DFT results

formula, symmetry, system, theory, result
La5Sb3Br(10-10) slab, "P6_3/mcm, hexagonal", "terminated by LaSbBr over La and, on the other side, terminated by La over La and Sb", r2SCAN+rVV10, mean surface energy 0.94 J/m²; mean tensile surface stress averaged over directions 0.6 N/m
Zr3RuO(021) slab, "Cmcm, orthorhombic", "terminated by Zr over O and, on the other side, terminated by Ru over Zr", r²SCAN, mean surface energy 1.99 J/m²; mean tensile surface stress averaged over directions 1.1 N/m
La3NiIr2Zn3, P-62m, "(10-10) surface, ending in half a plane of Zn over Ir and, on the other side, ending in half a plane of Zn over LaNiZn", r²SCAN, mean surface energy 1.03 J/m²; mean tensile surface stress averaged over directions 0.6 N/m
Na5MnO4(100) slab, "Pmn2_1, orthorhombic", "terminated by NaMnO2 over Na and, on the other side, terminated by Na over Na and O", r2SCAN+U, mean surface energy 0.78 J/m²; empty surface states below conduction bottom 0.35 eV; mean tensile surface stress averaged over directions 0.0 N/m
CuAg5(001) slab, "P4/mmm, tetragonal", "terminated by Ag over Ag, Ag and Cu and, on the other side, terminated by Ag over Ag and Cu", r²SCAN, mean surface energy 1.01 J/m²; mean tensile surface stress averaged over directions 1.2 N/m
FeCoAl2(001) slab, "I4/mmm, tetragonal", "terminated by 2 Al over FeCo and, on the other side, terminated by FeCo over 2 Al", r²SCAN, mean surface energy 2.57 J/m²; mean tensile surface stress averaged over directions 0.3 N/m
BaGdCo2O5(001) slab, "P4/mmm, tetragonal", "terminated by Co over 2 O and, on the other side, terminated by BaO over Co", r²SCAN, mean surface energy 0.84 J/m²; mean tensile surface stress averaged over directions 1.8 N/m
Hf2Co3Si4, Pbcn, "(001) surface, ending in Si over Co and, on the other side, ending in Hf over Si", r²SCAN, mean surface energy 2.31 J/m²; mean tensile surface stress averaged over directions 2.2 N/m
Sr2Pt4Al3Sn(001) slab, "P-4m2, tetragonal", "terminated by a half layer of Sr over Al and, on the other side, terminated by a half layer of Sr over Pt", r²SCAN, mean surface energy 1.23 J/m²; mean tensile surface stress averaged over directions 0.5 N/m
Hg5Te4Se, R3m, "(10-11) surface, ending in half a plane of Hg over Te, Hg, Te, Hg, Te, Hg and Se and, on the other side, ending in half a plane of Hg over Te, Hg and Se", r2SCAN+rVV10, mean surface energy 0.34 J/m²; mean tensile surface stress averaged over directions 0.2 N/m
Ti3N(11-21) slab, "P6_322, hexagonal", "terminated by N over 2 Ti and, on the other side, terminated by 2 Ti over Ti", r²SCAN, mean surface energy 2.31 J/m²; mean tensile surface stress averaged over directions 1.3 N/m
Fe2Rh4ZnGa, P4/mmm, "(101) surface, ending in half a plane of Rh over 2 Fe and, on the other side, ending in half a plane of Rh over ZnGa", r²SCAN, mean surface energy 2.61 J/m²; mean tensile surface stress averaged over directions 2.1 N/m
YPd2B2C, I4/mmm, "(101) surface, ending in Pd over B and, on the other side, ending in Y over Pd", r²SCAN, mean surface energy 1.83 J/m²; mean tensile surface stress averaged over directions 1.3 N/m
Ag2Te3S, Cc, "(13-2) surface, ending in 3 Te (out of Ag4Te5) over TeS2 and, on the other side, ending in Ag4Te2 (out of Ag4Te5) over TeS2", r2SCAN+rVV10, mean surface energy 0.46 J/m²; mean tensile surface stress averaged over directions -0.3 N/m
Sc4Pd2CuGa, R-3m, "(10-11) surface, ending in Sc over Cu and, on the other side, ending in Pd over Sc and Ga", r²SCAN, mean surface energy 1.60 J/m²; mean tensile surface stress averaged over directions 1.0 N/m
four-layer hexagonal BaRuO3(0001) slab, -, "terminated by Ru over BaO3 and, on the other side, terminated by BaO3 over Ru", r²SCAN, mean surface energy 1.23 J/m²; mean tensile surface stress averaged over directions -1.2 N/m
Sc6IrTe2(0001) slab, "P-62m, hexagonal", "terminated by Sc3Te2 over Sc3Ir and, on the other side, terminated by Sc3Ir over Sc3Te2", r²SCAN, mean surface energy 1.21 J/m²; mean tensile surface stress averaged over directions 0.8 N/m
Cu2Ga2Te3Se(110) slab, "C2, monoclinic", "terminated by Cu over Te and, on the other side, terminated by Te over Ga", r2SCAN+rVV10, mean surface energy 0.55 J/m²; mean tensile surface stress averaged over directions 0.3 N/m
AsTeS2(010) slab, "P1, triclinic", "terminated by S over Te and, on the other side, terminated by S over AsTe", r2SCAN+rVV10, mean surface energy 0.14 J/m²; cleavage energy 17.8 meV/Å²; mean tensile surface stress averaged over directions -0.2 N/m
MgHgS2(10-1) slab, "Cm, monoclinic", "terminated by S over MgHgS and, on the other side, terminated by MgHgS2 over MgHgS", r²SCAN, mean surface energy 0.39 J/m²; filled surface states above valence top 0.27 eV; mean tensile surface stress averaged over directions 0.0 N/m
BaRu4Sb12, Im-3, "(110) surface, ending in half a plane of Sb over Ru2Sb2 and, on the other side, ending in half a plane of Sb over Sb", r²SCAN, mean surface energy 1.06 J/m²; mean tensile surface stress averaged over directions 0.1 N/m
Ti2ZnB2(110) slab, "Cmmm, orthorhombic", "terminated by Zn over B and, on the other side, terminated by B over Ti", r²SCAN, mean surface energy 3.08 J/m²; mean tensile surface stress averaged over directions 2.5 N/m
MgInCr4Se8(100) slab, "F-43m, cubic", "terminated by In over 2 Se and, on the other side, terminated by 2 Se over 2 Cr", r²SCAN, mean surface energy 0.58 J/m²; mean tensile surface stress averaged over directions 1.5 N/m
ScCo3Si2(11-21) slab, "P6/mmm, hexagonal", "terminated by Co over ScCo2Si2 and, on the other side, terminated by ScCo2Si2 over Co", r²SCAN, mean surface energy 2.29 J/m²; mean tensile surface stress averaged over directions 2.6 N/m
D022 TiAl3(101) slab, -, "terminated by Al over Al and Ti and, on the other side, terminated by Al over Ti", r²SCAN, mean surface energy 2.01 J/m²; mean tensile surface stress averaged over directions 1.5 N/m
La2Ag3Ga(001) slab, "Pmm2, orthorhombic", "terminated by La over Ga and, on the other side, terminated by Ag over Ag and La", r²SCAN, mean surface energy 1.06 J/m²; mean tensile surface stress averaged over directions 0.3 N/m
Cd4BeS5(132) slab, "I-4, tetragonal", terminated by S over Cd4BeS3, r²SCAN, mean surface energy 0.48 J/m²; mean tensile surface stress averaged over directions 0.1 N/m
NiPtIrO6(0001) slab, "P-31c, trigonal", "terminated by 3 O over PtIr and, on the other side, terminated by Ni over 3 O", r²SCAN, mean surface energy 0.76 J/m²; mean tensile surface stress averaged over directions -2.1 N/m
Cd4TeSe3(100) slab, "P-43m, cubic", "terminated by a half layer of Cd over 2 Se and, on the other side, terminated by a half layer of Cd over TeSe", r2SCAN+rVV10, mean surface energy 0.52 J/m²; mean tensile surface stress averaged over directions 0.1 N/m
Ba2GaSn3(001) slab, "Cm, monoclinic", "terminated by Sn over Ba and, on the other side, terminated by Ga over Ba", r²SCAN, mean surface energy 0.47 J/m²; mean tensile surface stress averaged over directions 0.8 N/m
Sc5Ge3S, P63/mcm, "(10-10) surface, ending in Sc over Sc and Ge and, on the other side, ending in ScGeS over Sc", r²SCAN, mean surface energy 1.50 J/m²; mean tensile surface stress averaged over directions 1.0 N/m
NiAs-type PtSb(10-11) slab, -, "terminated by Sb over Pt and, on the other side, terminated by Pt over Sb", r²SCAN, mean surface energy 0.80 J/m²; mean tensile surface stress averaged over directions 0.8 N/m